We ran r²SCAN+rVV10 on a neutral selenium antisite on the sulfur site (SeS) (site 1 of 3) in TaW3S3Se5 (space group Pm) (supercell size: 24 atoms, reference: pure elements) and found that its E_f is 0.56 eV.

When a neutral missing plutonium atom (VPu) in CsCl-type plutonium monoselenide (supercell of 32 atoms, under selenium-rich conditions) is calculated with PET-OMat-S (machine-learned potential), the E_f is -2.13 eV.

When In2Ga2Al2N3AsP2 (space group P1) is calculated with DFT (PBEsol), the formation energy per atom is -0.29 eV atom⁻¹.

We ran rVV10 on a neutral missing tellurium atom (VTe) (site 3 of 7) in Nb3WSeTe7 (space group Cm) (supercell size: 36 atoms, reference: pure elements) and found that its E_f is 2.31 eV.

We ran DFT (PBEsol) on the (100) facet of Ni3B (trinickel boride) (space group Cmcm) (t_film = 4.1 Å) and found that its theoretical energy band gap is 0.00 eV. Experiment gives bulk Ni3B (Pnma) a band gap of 0 eV (a metal, no gap).

When Hf3Zr3VBi2 (space group P31m) is calculated with HSE06 hybrid DFT (remark: doubtful: the average over energy may be far from the value at the Fermi level itself, and can even change the other way), the average DOS within approximately ±0.4 eV of the Fermi level is 0.597 states/eV per atom.

We ran r2SCAN meta-GGA on LaPd8Cu4 (space group C2/m) and found that its a is 10.21 Å, its b lattice parameter is 8.906 Å and its lattice parameter c is 4.988 Å.

When F substituting for O (4-fold site) in M-type GdTaO4 (space group C2/c) (12.5% F) is calculated with r2SCAN meta-GGA, the highest spin moment of any atom is 6.895 μ_B.